Computed values

- K single atom + 2 V_Se (adjacent, both top layer) in free-standing 1H-WSe$_{2}$ monolayer, landing site when arriving from above: r²SCAN+rVV10 Q$_{B}$(K) 0.87 e, local magnetic moment on the K atom from Hirshfeld partitioning 0.01 Bohr magnetons, net spin moment 1 Bohr magnetons, r$_{min}$(K–Se) 3.45 angstrom, r$_{min}$(K–W) 3.72 angstrom
- K single atom on defective free-standing 1H-MoSe$_{2}$ monolayer with one missing Mo atom, at its adsorption site: r²SCAN+rVV10 Q$_{B}$(K) 0.88 e, local magnetic moment on the K atom from Hirshfeld partitioning 0.01 Bohr magnetons, net spin moment 3 Bohr magnetons, r$_{min}$(K–Se) 3.13 angstrom